Calculated properties

DFT-PBEsol run on CoSbS [P213], neutral S vacancy, 24-atom cell finished: calculated energy of the lowest unoccupied state relative to the highest occupied state = 0.055 eV
PBE+D3(BJ) run on zirconium ditelluride (ZrTe2) [#164], freestanding sheet, 2 layers thick finished: average nearest-neighbor distance ⟨dNN⟩ = 2.891 Å, vertical distance between the top and bottom atoms = 10.26 Å, mean spacing of neighbouring layers = 6.596 Å
DFT-PBE run on CN4Ti5 [#87], titanium-site manganese (Mn(Ti)) (next to 2 C and 4 N), x_Mn = 6.67% finished: length of lattice vector a = 6.744 Å, cell length c = 4.237 Å, average bond length at the dopant site (6 nearest neighbors) = 2.120 Å, ΔV/V (per-atom volumes) = -0.715 %
DFT-PBEsol run on Ge2Si [#12], neutral antisite germanium on the silicon sublattice (Ge(Si)), +0.5% biaxial strain in the (001) plane (cubic {311}), 36-atom supercell finished: mean outward relaxation of the nearest neighbours around the defect = 0.038 Å, largest displacement of a host atom = 0.043 Å